## otherwise H-terminated 4H-SiC(0001) with bilayer steps, reaction SiH4(g) → SiH3* + H* (dissociative adsorption; SiH3 goes to the C atom and H to the Si atom) at an atom of a step's edge and a top atom bonded to it (bare C and bare Si), slab model with a 2.62 nm² lateral cell
r2SCAN+rVV10 results
Si-C internuclear distance across the new bond in the optimized product structure: 1.91 Å
H-Si internuclear distance across the new bond in the optimized product structure: 1.49 Å

## (100) silicon with a 2×1 dimer reconstruction and every dimer atom singly Cl-terminated, etch step (*Si)2(*SiCl)SiCl + CF2(g) → (*Si)(*SiCl)SiCl-CF2-*Si (CF2 inserting into the Si-Si back bond), simulation box with 1.18 nm² in-plane area
r2SCAN+rVV10 results
length of the new Si-C bond in the product (shorter of two): 1.90 Å
length of the new Si-C bond in the product (longer of two): 1.94 Å